Simulation summary

Formula & System & Theory & Remark & Segregation energy from a substitutional site in bulk Mo (negative if bound) [eV] \\
\hline
Ca at the coincidence boundary between Mo (001) and TiN (001) & solute in place of Mo, 1.2 Å away from the interface plane, areal density one solute per 0.79 nm², 8:9 cell matching, rotation angle 45°, TiN in-plane strains of -0.7% and -0.7% & DFT-r2SCAN & not checked against measurements; an idealized interface, with no sites tried inside the TiN & -1.92 \\